Simulation summary

According to r2SCAN molecular dynamics, one impact of a neutral 25 eV Xe atom on amorphous SiO2 with free OH at a surface density of 1.4 groups/nm² (perpendicular impact, aimed 0.34 Å laterally from an O atom lying 0.6 Å beneath the top and 1.46 Å from a Si atom 1.2 Å beneath the top, 0 K slab) (remark: the total energy wasn't well conserved; one trajectory, not a mean; a learned potential made the glass) has an end-of-run kinetic energy of the non-escaping atoms at t = 600 fs of 4.91 eV, a final ΔE_pot (t = 600 fs) of 4.17 eV and a final energy loss to the surrounding solid through damping after 600 fs of 17.06 eV.